Calculated properties

- SnNb4 in Cmmm, no. 65: r²SCAN net magnetic moment μ 0.00 Bohr magnetons per atom
- Al3YC3 in P63/mmc, no. 194: HSE06 net magnetic moment μ 0.00 Bohr magnetons per atom
- SnPt3Fe2 in Cmmm, no. 65: r²SCAN net magnetic moment μ 1.13 Bohr magnetons per atom
- CdGe4As2 in I41/amd, no. 141: r²SCAN net magnetic moment μ 0.00 Bohr magnetons per atom
- Os7V2C in P63/mmc, no. 194: r²SCAN net magnetic moment μ 0.00 Bohr magnetons per atom
- Sc2N in R-3m, no. 166: r²SCAN net magnetic moment μ 0.00 Bohr magnetons per atom
- AgLiSe in R-3m, no. 166: r²SCAN+D4 net magnetic moment μ 0.00 Bohr magnetons per atom
- BiIn4Te2 in I41/amd, no. 141: r²SCAN+rVV10 net magnetic moment μ 0.00 Bohr magnetons per atom
- Mn2MgLiGeAs in P4mm, no. 99: r²SCAN net magnetic moment μ 0.00 Bohr magnetons per atom
- SnY3B in Pm-3m, no. 221: PBEsol net magnetic moment μ 0.00 Bohr magnetons per atom
- Hf2AsSe2 in R-3m: r²SCAN+D4 net magnetic moment μ 0.00 Bohr magnetons per atom
- Ni2Tl2O7 in C2, no. 5: r²SCAN+U net magnetic moment μ 0.00 Bohr magnetons per atom